Computed values

## adsorbate-free monoclinic HfO₂(1̄11) surface, ordered monolayer of the phosphonic acid C11H26NO3P (R-PO(OH)2 → RPO3H* + H*, R = 11-aminoundecyl, H* on a surface anion), coverage 4.58 molecules nm⁻², 2 per surface cell
BEEF-vdW on rev-vdW-DF2 geometries results
remark: not checked against measurements; a proton has passed between the heads, so the equation gives their average form
monolayer formation energy per molecule from the uncoated substrate and the vapor (negative values favorable): -2.61 eV

## short-circuited Al(111)/wurtzite Al₀.₆₇Sc₀.₃₃N(0001)/Al(111) capacitor, 8 cation planes thick, ordered alloy with zigzag chains of the rarer cation, fcc Al strained to fit the film, abrupt single-domain model, with 2/3 N added for each outermost cation at its top interface
TASK on r2SCAN+rVV10 geometries results
remark: not checked against measurements; an electrode reconstructed; such voltages were far off in lab checks, mostly with the wrong sign
built-in potential at zero displacement field (top minus bottom electron barrier): -0.03 V

## the reaction MoO2I2* + Si* → MoO2I* + SiI* on Mo(321)
rev-vdW-DF2 results
remark: this method missed its lab check; no saddle, and the path may rise further; the top lies below the separated reactants or products
energy of the highest point on the proposed path relative to the reactants adsorbed separately: 1.43 eV

## gaseous WCp(CO)2, name: dicarbonyl(cyclopentadienyl)tungsten
binary-encounter-Bethe (BEB) theory on Hartree-Fock orbitals with an ωB97M-V threshold results
remark: not checked against measurements; Hartree-Fock's electronic state may differ from DFT's; a ground state's spin is unsure
peak value of the total electron ionisation cross-section Q_ion: 20.6 Å²
peak position of the electron-impact ionization cross section: 78 eV

## 4H-SiC [P63mc], interstitial Ta, 4H polytype, charge 0, spin 1/2, about C3v symmetry, nucleus: Ta with 6 C at 2.19 to 2.36 Å and 6 Si at 2.25 to 2.48 Å, part of the defect and with the most spin
PBEsol on HSE06 geometries results
remark: transition-metal guests' couplings missed their lab check; the orbital term is left out, and may be large; the isotropic part lacks core polarization
axial component b of the ¹⁸¹Ta hyperfine tensor (A∥ = A_iso + 2b): 28.5 MHz

## amorphous SiO₂ surface carrying 4.1 × 10¹⁴ OH/cm², band of the O-H stretch of hydrogen-bonded OH bonded to Si (the 3rd highest in wavenumber of 3 such; one mode per cell) at the reacting site after the step O-H* + SiMe3(NMe2) → O-SiMe2(NMe2)* + CH4, supercell cross-section 1.5 nm²
GGA-PBEsol results
remark: one small patch, and a learned potential made the glass; the product may have lower forms
mean bond distance of the stretching bonds: 1.117 Å

## a-InGaZnO₄ (low density, 4.75 g/cc), O atom (bonded to 1 In, 1 Ga and 1 Zn; 3.44 Å from the defect) at interstitial H (charge -1; as H on metal; nearest metals In at 1.8 Å, Ga at 3.0 Å, Ga at 3.0 Å, In at 3.0 Å and Zn at 3.1 Å)
r2SCAN meta-GGA results
remark: such values missed their lab check; a learned potential made the glass; usually not the lowest form at this charge
¹⁷O quadrupolar coupling constant C_Q: 5.35 MHz
asymmetry parameter of the nuclear quadrupole interaction: 0.55

## TiN(100) (clean surface), RuO4 adsorbed on a full inhibitor layer of butylphosphonic acid (bound by BuPO3H2 → PC4H10O3* + ½ H2; 5.6 per nm²), less one molecule per cell,, cell footprint 1.78 nm², gas pressure set to 10 Pa
transition-state theory on r2SCAN+rVV10 results
remark: not checked against measurements; its electronic state is in doubt; the adsorbed precursor is ionized, so this holds only at about one per cell; with estimated vibrations
log10(θ) at adsorption-desorption equilibrium for the intact molecule, 250 °C, reactions ignored: 0.0

## isolated system of one neutral krypton atom and one neutral tantalum atom, in the lowest electronic state located
scalar-relativistic r2SCAN results
energy gap between the two lowest electronic configurations found at 0.4 Å: 0.30 eV
energy gap between the two lowest electronic configurations found at 0.45 Å: 0.96 eV
energy gap between the two lowest electronic configurations found at 0.5 Å: 0.03 eV
energy gap between the two lowest electronic configurations found at 0.6 Å: 0.57 eV
energy gap between the two lowest electronic configurations found at 0.7 Å: 0.56 eV
energy gap between the two lowest electronic configurations found at 0.8 Å: 0.71 eV

## w-Al₀.₇₅Sc₀.₂₅N:B with B at 8.33% of cation sites, (0001) film, biaxial strain ε = +1%, one Al₃₂Sc₁₂B₄N₄₈ quasirandom cell, lowest-lying unconstrained +P to −P path found, 48 f.u.
r2SCAN+rVV10 results
remark: not checked against measurements
ferroelectric switching barrier: 51.2 meV per formula unit

## gas-phase dissociative electron attachment e⁻ + MoCl4(NEt2) → MoCl4⁻ + NEt2
B2GP-PLYP-D3(BJ)//ωB97X-D3(BJ) results
remark: not checked against measurements
Eth (thermochemical, 0 K): -0.48 eV

## non-crystalline Al₂O₃ with 7.2 surface OH groups per square nanometer, diethyl disulfide adsorbed, simulation cell cross-section 1.11 nm²
r2SCAN+rVV10 results
remark: not checked against measurements; one patch of a glass that a learned potential made; the slab has a lower form
molecular adsorption energy (negative if bound): -1.10 eV

## pristine Ru(0001), band of the C-H stretch of CH3 bonded to N (the 5th highest in wavenumber of 5 such; one mode per cell) at the reacting site after the step Hf(NMe2)4 → Hf(NMe2)3* + NMe2*, supercell cross-section 1.0 nm²
r2SCAN+rVV10 results
remark: such values missed their lab check in r2SCAN+rVV10; the product may have lower forms
harmonic frequency: 2784 cm⁻¹
ν_anh (Morse estimate): 2648 cm⁻¹
ν̃_harm with H replaced by ²H: 2024 cm⁻¹

## bare Cu(111) vs. a-SiO₂ (4.1 OH/nm²), initial uptake of tetrakis(dimethylamido)zirconium with no inhibitor, gas-phase precursor at a pressure of 10 Pa
transition-state theory on optB88-vdW//r2SCAN+rVV10 (no better than guessing on published processes) results
remark: r2SCAN+rVV10 missed its lab check on sticking probabilities; first steps on ideal surfaces, not a film's selectivity; one patch of a glass that a learned potential made; the slab has a lower form; this approach missed its lab check on selectivity; uptake on Cu(111) may be too high; uptake on SiO2 may be too high
log10[uptake rate on Cu(111) / uptake rate on SiO₂] at 150 °C: 0.0
log10[uptake rate on Cu(111) / uptake rate on SiO₂] at 250 °C: -0.1
log10[uptake rate on Cu(111) / uptake rate on SiO₂] at 350 °C: -0.9

## gaseous V(SiH3)Cl3, name: trichloro(silyl)vanadium
ωB97X-D3(BJ) results
widest angle at vanadium between V–Cl and V–Si bonds: 95 degrees

## the gas-phase reaction Cr(iPr-amd)3 + H2O → Cr(OH)(iPr-amd)2 + HiPr-amd, iPr-amd: N,N'-diisopropylacetamidinato
transition-state theory on PBE0-D3(BJ) results
remark: not checked against measurements; the saddle lies below the separated products; the barrier from the reactants' complex may be much higher
decadic logarithm of the rate per molecule (s⁻¹) at T = 200 °C with 100 Pa of the co-reactant: -4.3
decadic logarithm of the rate per molecule (s⁻¹) at T = 300 °C with 100 Pa of the co-reactant: -3.3
decadic logarithm of the rate per molecule (s⁻¹) at T = 400 °C with 100 Pa of the co-reactant: -2.5

## polar o-Hf₀.₅Zr₀.₅O₂ co-doped on the cation sublattice with Gd (3.12%) and Ta (3.12%), cell and ions relaxed to zero stress, single Hf₁₅Zr₁₅GdTaO₆₄ SQS cell
DFT-LDA results
remark: not checked against measurements
Hill average of the bulk modulus, KH: 228 GPa
G_VRH: 113 GPa

## non-crystalline In–Ga–Zn oxide with [In]:[Ga]:[Zn] = 4:1:1, O atom (bonded to 4 In; 2.86 Å from the defect) at an O vacancy (charge +2; the missing O was bonded to 3 In and 1 Zn; nearest metals Zn at 2.1 Å, In at 2.4 Å, In at 2.7 Å, In at 2.8 Å and Ga at 3.2 Å)
HSE06 on r2SCAN geometries results
remark: such values missed their lab check; a learned potential made the glass; includes a lasting rearrangement of the glass
¹⁷O quadrupolar coupling constant C_Q: -1.01 MHz

## polar orthorhombic (Pca21) HfO2 with Sr on 3.12% of the cation sites and compensating vacancies on 1.56% of the O sites, (001) film at +1% biaxial strain, one quasi-random Hf31SrO63 cell
r2SCAN+rVV10 results
density (ρ): 10.169 g/cm^3
ω_eff of the polar phonons: 294 cm⁻¹

## bixbyite In2O3 [Ia-3], interstitial N, charge +3, C2 symmetry, atom: the defect's N, with 2 O as neighbours
r2SCAN meta-GGA results
highest local vibrational mode (LVM) frequency with only this atom allowed to move: 986 cm⁻¹
ν̃_E (intermediate-stiffness axis, all other atoms fixed): 968 cm⁻¹
Einstein-oscillator wavenumber ν̃_E for one atom vibrating along its axis of smallest force constant in an otherwise rigid lattice: 414 cm⁻¹

## gaseous SiMe3Et, name: ethyltrimethylsilane
binary-encounter-Bethe (BEB) theory on Hartree-Fock orbitals with an ωB97M-V threshold results
remark: not checked against measurements
electron-impact total ionization cross section (TICS) at 70 eV: 17.6 Å²
electron-impact total ionization cross section (TICS) at 100 eV: 16.9 Å²
electron-impact total ionization cross section (TICS) at 200 eV: 13.2 Å²
electron-impact total ionization cross section (TICS) at 500 eV: 7.63 Å²
electron-impact total ionization cross section (TICS) at 1000 eV: 4.59 Å²

## aqueous [RuO2(OH)(H2O)2]⁺, trigonal bipyramidal, singlet
B3LYP-D4/C-PCM with 12 explicit outer waters results
remark: a closed shell was kept, though an open one is lower
mean distance from ruthenium to its oxo oxygen atoms: 1.677 Å
mean ruthenium–oxygen distance for coordinated OH⁻: 1.876 Å
mean Ru–O(water) bond distance: 2.071 Å
mean number of solute–H···OH₂ hydrogen bonds to the outer waters: 5
mean number of HOH···solute hydrogen bonds from the outer waters: 1.5

## gas-phase reaction WF₆ + H₂O₂ → W(OOH)F₅ + HF
ωB97X-D3(BJ) results
bond length r(W–F) (reactant 1, reacting bond): 1.84 Å
MBO(W–F) for the reacting bond in the first reactant: 1.09
Hirshfeld charge of W in the first reactant: 0.99 e
d(H–O) of the reacting bond in the second reactant: 0.97 Å
Mayer bond order of the reacting H-O bond in the second reactant: 0.98

## vacuum-separated Hf₀.₅Zr₀.₅O₂ (001) slab containing 6 cation planes and constructed from the non-centrosymmetric orthorhombic structure (space group Pca2_1), slab with 3 H₂O taken up per side in a 26 Å² cell, c as the polar axis, Hf planes alternating with Zr planes, positive/negative faces defined as cut
HSE06 on r2SCAN+rVV10 geometries results
remark: not checked against measurements
E(parent bulk) − E(monoclinic P21/c bulk): 67.1 meV per cation